First-principles data

We ran PBEsol ΔSCF on HSE06 geometries on a Hf atom (bonded to 6 O at 1.92 to 2.20 Å; 5.3 Å from the defect's centre; 1.2 Å into the monoclinic HfO2 from the interface) at interstitial H (charge +1; 1.5 Å into the amorphous SiO2 from the interface) in a stack of monoclinic HfO2(001) on amorphous SiO2 (remark: atoms' shifts narrowly missed their lab check; one small model of the interface; the frozen core made Hf's shifts 21% too large in test molecules) and found that its Hf 4f core-level shift relative to the same atom in the defect-free structure is 0.22 eV, its Hf 4f initial-state shift referenced to the same atom without the defect is 0.22 eV and its final-state contribution to the Hf 4f core-level shift relative to the same atom without the defect is 0.00 eV.
When a Hf atom (bonded to 7 O at 1.97 to 2.50 Å; 3.4 Å from the defect's centre; 1.0 Å into the amorphous HfO2 from the interface) at interstitial H (charge +1; 1.9 Å into the amorphous Al2O3 from the interface) in a stack of amorphous HfO2 on amorphous Al2O3 is calculated with HSE06 ΔSCF (remark: atoms' shifts narrowly missed their lab check; one small model of the interface; the frozen core made Hf's shifts 21% too large in test molecules), the Hf 4f core-level shift relative to the same atom in the defect-free structure is 0.20 eV.
We ran r²SCAN ΔSCF on HSE06 geometries on a Hf atom (bonded to 6 O at 1.99 to 2.23 Å; 0.4 Å into the amorphous SiO2 from the SiO2/HfO2 interface nearest the channel's lower face) in a stack of aluminum-doped HfO2/SiO2 on (001) silicon (remark: atoms' shifts narrowly missed their lab check; one small model of the interface; a final state kept from drawing electrons into an empty level; the frozen core made Hf's shifts 21% too large in test molecules; includes this model's interface dipole) and found that its Hf 4f binding energy shift relative to the average inside the amorphous HfO2 is 0.13 eV.
We ran r²SCAN ΔSCF on Al on Hf's site in monoclinic HfO2 in P21/c (charge -1, atom: Hf with 7 O at 2.05 to 2.25 Å, 3.7 Å from the defect) (remark: such values missed their lab check, which had only other elements; the frozen core may make Hf's shifts 10 to 20% too large) and found that its change in hafnium 4f binding energy from its perfect-crystal value is -0.40 eV, its initial-state term of ΔEB(Hf 4f) (defective minus perfect crystal) is -0.40 eV and its final-state contribution to the Hf 4f core-level shift relative to the perfect crystal is 0.00 eV.
We ran PBEsol ΔSCF on r²SCAN geometries on a Hf atom (bonded to 5 O at 2.06 to 2.28 Å, 1 F at 2.10 Å and 1 N at 2.45 Å; bonded to the added F; 2.6 Å into the monoclinic HfO2(010) from the electrode's outer plane) at F on O's site (2.1 Å into the monoclinic HfO2(010) from the electrode's outer plane) in a stack of TiN(001)/m-HfO2(010)/TiN(001) stack (remark: atoms' shifts narrowly missed their lab check; one small model of the interface; the stack has a lower, rebuilt form; includes a wider rearrangement of the stack; atoms move off their sites; without the defect, a final state screened by an electron from the metal, up to 1 eV under the poorly screened one; a final state screened by an electron from the metal, up to 1 eV under the poorly screened one; the frozen core made Hf's shifts 21% too large in test molecules) and found that its Hf 4f core-level shift relative to the same atom in the defect-free structure is 0.43 eV, its Hf 4f initial-state shift referenced to the same atom without the defect is 0.60 eV and its final-state contribution to the Hf 4f core-level shift relative to the same atom without the defect is -0.17 eV.
We ran PBEsol ΔSCF on r²SCAN geometries on a defect pair of a missing oxygen atom and silicon at the hafnium position (V_O–Si_Hf) in hafnium zirconate in No. 7 (polar orthorhombic phase, Hf and Zr in alternate (001) planes, charge 0, on the O site with 2 Hf at 2.04 to 2.13 Å and 1 Zr at 2.17 Å, atom: Hf with 6 O at 2.01 to 2.26 Å and 1 Si at 2.92 Å, 2.2 Å from the defect) (remark: such values missed their lab check, which had only other elements; the frozen core may make Hf's shifts 10 to 20% too large) and found that its change in hafnium 4f binding energy from its perfect-crystal value is 0.01 eV.
When a Hf atom (bonded to 6 O at 2.10 to 2.34 Å and 1 Si at 2.83 Å; 1.9 Å from the defect's centre; 1.3 Å into the orthorhombic Hf0.5Zr0.5O2 from the interface) at an O vacancy (charge -1; spin moment 1 μB; 0.3 Å into the orthorhombic Hf0.5Zr0.5O2 from the interface) in a stack of o-Hf0.5Zr0.5O2(100)/a-SiO2 heterostructure is calculated with HSE06 ΔSCF (remark: atoms' shifts narrowly missed their lab check; one small model of the interface; the alloy is an ordered stand-in; the mean of any spin-split line; the frozen core made Hf's shifts 21% too large in test molecules), the Hf 4f core-level shift relative to the same atom in the defect-free structure is -1.43 eV.
When a Hf atom (bonded to 6 O at 2.00 to 2.17 Å; 5.7 Å into the amorphous HfO2 from the interface) in a stack of amorphous InGaZn4O7 capped with amorphous HfO2 is calculated with r²SCAN ΔSCF on HSE06 geometries (remark: atoms' shifts narrowly missed their lab check; one small model of the interface; the frozen core made Hf's shifts 21% too large in test molecules), the Hf 4f binding energy shift relative to the average inside the amorphous HfO2 is 0.00 eV.